Calculated properties

Stillinger-Weber (force field) gives CdHg2SeTe2 [No. 156] (remark: without LO-TO splitting) an ω_max(Γ) of 237 cm⁻¹.
r²SCAN predicts that Sc3GaN4 [P4/mmm] (remark: without LO-TO splitting) has an ω_max(Γ) of 707 cm⁻¹.
PBE+U gives Eu2FeO3 [No. 15] a largest atomic spin magnetic moment of 6.740 μ_B.
GFN1-xTB (tight binding) predicts that GeSi2N4 [No. 160] ((11-20)-plane biaxial strain: +1.2%) has a V/N of 10 Å³ per atom.